Ti<sub>3</sub>FeAl<sub>4</sub> (P4/mmm) by PBEsol → lowest optical phonon at the zone centre (negative if imaginary) 109.8 cm⁻¹
K<sub>2</sub>CdBr<sub>2</sub>Cl<sub>2</sub> (C2/m), (001) in-plane biaxial strain of -1.5% by PBEsol → lowest optical phonon at the zone centre (negative if imaginary) 52.52 cm⁻¹